Simulation summary

crystal & symmetry & case & method & remark & result \\
\hline
HNMe2 adsorbed on α-cristobalite SiO2(101) with 4.9 OCH3 per nm² & - & coverage 0.61 per nm², intact & rev-vdW-DF2//r²SCAN+rVV10 & not checked against measurements; distant slab atoms move, so it may depend on the cell's size & adsorption energy (negative if bound) -0.35 eV \\
H–Si(100)(2×1) with one Si–H bond per dimer atom & - & band of the antisymmetric deformation of CH3 bonded to N (4 modes per cell) at the reacting site after the step Si-H* + Mo(NtBu)2(NMe2)2 → Si-Mo(NtBu)2(NMe2)* + HNMe2, 1.2 nm² supercell & GGA-PBEsol & the product may have lower forms & harmonic wavenumber (intensity-weighted mean) 1407 cm-1 \\
Zr(CH$_3$O)(CH$_3$)(ads) → Zr(CH$_3$O)(ads) + CH$_3$(ads) on ZrSi$_2$(021) (Si termination, axis order c < a < b) & - & - & rev-vdW-DF2 & this method missed its lab check & activation barrier from the adsorbed reactant 0.25 eV \\
reaction CpZrCl3* + AlI$_2$* → CpZrCl2* + AlClI$_2$* on the Al-terminated ZrAl$_3$(110) surface (D0_23 structure) & - & - & optB88-vdW//rev-vdW-DF2 & this method puts whole depositions too far uphill & reaction energy (each species adsorbed separately) -0.40 eV \\
amorphous InGaZnO4 of low density (5.53 g/cm³) & - & Ga atom (bonded to 4 O; 3.92 Å from the defect) at an O vacancy (charge +2; the missing O was bonded to 1 In, 1 Ga and 2 Zn; nearest metals Zn at 1.5 Å, Ga at 2.3 Å, In at 2.4 Å, Ga at 3.2 Å and Zn at 3.3 Å) & LAK on r²SCAN geometries & such values missed their lab check; a learned potential made the glass; the sign means little, as η is near 1 & quadrupole coupling C_Q of ⁷¹Ga 13.8 MHz \\
V_O defect in the interface region of HfO$_2$ on GaN(0001) & - & 3.0 Å into the amorphous HfO2 from interface 1, the Ga face, (0001), of GaN against HfO2, total charge +1, reaction: H in the O vacancy → the vacancy + H on a nearby anion & HISS + transition-state theory with a kT/h prefactor & one path at one site in one model; not checked against measurements & log10 of the zero-point-corrected forward rate per second (at 125 °C) -27.5; log10 of the zero-point-corrected forward rate per second (at 400 °C) -10.7 \\
aqueous conversion of [Zn(H2PO4)3(H2O)3]⁻ (octahedral, singlet, ligand bound by 2 phosphoryl O and 1 phosphoryl OH, protonated at coordinated phosphoryl O and phosphoryl O ×5) to [Zn(H2PO4)3(H2O)2]⁻ (trigonal bipyramidal, singlet, ligand bound by 3 phosphoryl O, protonated at phosphoryl O ×6) & - & balanced by liquid water; ligand, in any protonation state: phosphate & r²SCAN-D4/SMD//B3LYP-D4 with no outer waters & not checked against measurements & standard Gibbs energy change at 25 °C 7.8 kJ/mol \\
inward F diffusion at Mo(100) & - & F at 1.3 at./nm², from its strongest binding site on the surface to its strongest within 2.15 Å below it & BEEF-vdW on rescaled rev-vdW-DF2 geometries & not checked against measurements & overall barrier (without zero-point energy) 5.69 eV \\
B-Nb2O5 & C2/c & K on Nb's site & DD-RSH-CAM & - & transition level above valence band (+4/-1) 2.14 eV; transition level below conduction band (+4/-1) 2.68 eV; transition level above valence band (-1/-2) 2.60 eV; transition level below conduction band (-1/-2) 2.22 eV; transition level above valence band (-2/-4) 2.76 eV; transition level below conduction band (-2/-4) 2.06 eV \\
ScAl intermetallic & No. 221 & Sn at the Sc position (Sn$_\text{Sc}$), Δμ$_i$ ≤ 0 and vacancy E$_f$ ≥ 0 as the only bounds on the rich limits, no limits from other compounds & RPBE on r²SCAN geometries & not checked against measurements; may not be converged with the cell's size & solution energy (Sc-rich, Sn from bulk Sn) 1.40 eV; solution energy (Al-rich, Sn from bulk Sn) 0.54 eV \\
zinc blende Si$_{0.5}$Ge$_{0.5}$ & - & Pt at the Si position (Pt$_\text{Si}$), an ordered alloy, charge -2, atom: Ge with 3 Si at 2.35 to 2.40 Å and 1 Pt at 2.38 Å, 2.4 Å from the defect & HSE06 ΔSCF on r²SCAN geometries & such values missed their lab check; metastable, as the same atoms form a lower defect; the ground state's spin is unsure; one k-point can split like atoms by about 0.3 eV & core-level Ge 2p binding-energy shift (relative to the perfect crystal) -1.17 eV \\
Ce-doped zinc-blende Zn$_{0.67}$Mg$_{0.33}$O (4.17% of cation sites) with 4.17% compensating cation vacancies & - & unstressed, disorder represented by a single Zn$_{28}$Mg$_{16}$Ce$_2$O$_{48}$ quasirandom cell & GGA-PBEsol & not checked against measurements & energy relative to the wurtzite phase 24.5 meV per formula unit \\
tetragonal (P4mm) PbZr$_{0.5}$Ti$_{0.5}$O$_3$(001) sandwiched between short-circuited V(001) electrodes & - & 16 cation planes thick, ending in (Zr,Ti)O2 below and PbO above, ordered alloy, bcc V strained to fit the film, single domain, polarized toward the top interface, planes counted from the interface that the polarization points away from & r²SCAN+rVV10 & not checked against measurements; the electrode is strained by up to 5.3% & out-of-plane polar cation-anion offset in cation plane 1 0.45 Å; out-of-plane polar cation-anion offset in cation plane 2 0.51 Å; out-of-plane polar cation-anion offset in cation plane 3 0.38 Å; out-of-plane polar cation-anion offset in cation plane 4 0.51 Å; out-of-plane polar cation-anion offset in cation plane 5 0.38 Å; out-of-plane polar cation-anion offset in cation plane 6 0.51 Å \\
N on Ge's site near the interface of pseudomorphic Si0.5Ge0.5 on Si(001) & - & depth in Si$_{0.5}$Ge$_{0.5}$ = 3.1 Å, relative to interface 1 & HSE & one site in one model; shallow levels aren't counted & stable charge with the Fermi level at the VBM of Si0.5Ge0.5 1 e; stable charge with the Fermi level at the CBM of Si0.5Ge0.5 -1 e \\
In-Ga-O in the amorphous phase (In:Ga at. ratio 3:1) & - & O atom (bonded to 4 In; 2.67 Å from the defect) (the lower in coupling of 2 such) at an O vacancy holding two H (charge 0; as two H on metals; the missing O was bonded to 3 In and 1 Ga; nearest metals In at 2.1 Å, Ga at 2.2 Å, In at 2.3 Å, In at 2.4 Å and In at 3.3 Å) & LAK on r²SCAN geometries & such values missed their lab check; a learned potential made the glass & quadrupole coupling C_Q of ¹⁷O 2.00 MHz \\
In-Ga-O in the amorphous phase (In:Ga at. ratio 1:2) & - & Ga atom (with a share of the trapped electrons; neighbours O at 1.85, 1.96 and 1.98 Å; nearest metal In at 2.73 Å; 2.54 Å from the defect) at interstitial H (charge -1; as a hydroxyl; nearest metals Ga at 2.4 Å, Ga at 2.5 Å, Ga at 2.5 Å, In at 2.9 Å and Ga at 3.2 Å) & HSE06 on r²SCAN geometries & such values missed their lab check; a learned potential made the glass; metals trap two of the electrons, and in HSE06 such forms are almost never as stable as charge +1 & quadrupole coupling C_Q of ⁷¹Ga 24.6 MHz; field-gradient asymmetry η 0.52 \\